crystal  theory  remark  migration energy of the substitutional magnesium–iridium vacancy complex along [001] [eV]  migration energy of the substitutional magnesium–iridium vacancy complex along [12̄0] [eV]  energy barrier for Mg interstitial or interstitialcy migration along [001] [eV]  energy barrier for Mg interstitial or interstitialcy migration along [12̄0] [eV]
diffusion of Mg along the fcc Ir Σ5 (210)[001] symmetric tilt GB  r2SCAN  this method missed its lab check  2.19  2.47  1.62  2.05